Cu2HgSiSeTe3 (Cm) (+1% biaxial strain in the (100) plane) was studied in r2SCAN meta-GGA, where its maximum distance from Hg to its first-shell neighbors equals 2.856 Å and its (100) out-of-plane strain equals -0.645 %. Sc5Hf3As8 (R-3m) was studied in r2SCAN meta-GGA, where its formation energy equals -1.5 eV/atom. Ni2 Pd1 Sn1 (P4/mmm) was studied in DFT (PBEsol), where its calculated Eg equals 0.0 eV. In2Ge3S3Te3 (R3m) was studied in r²SCAN+SOC, where its calculated Eg equals 0.0 eV. Within mTASK, C4H12CuN2O4 (P21/c) (at 0.5 GPa) (remark: doubtful: the run may have ended in a false, metastable or unconverged electronic or spin state) is found to have a magnetic moment per atom of 0.0 Bohr magnetons per atom. CsInVCl6 (P312) (spins parallel) was studied in DFT-LDA, where its magnetic moment per atom equals 0.3 Bohr magnetons per atom. Au4Ga3Bi3 (P3m1) was studied in r²SCAN+SOC, where its calculated Eg equals 0.0 eV. Within PBEsol+DMFT, Co3 Cr2 Sn2 (R3m) is found to have a calculated Eg of 0.0 eV.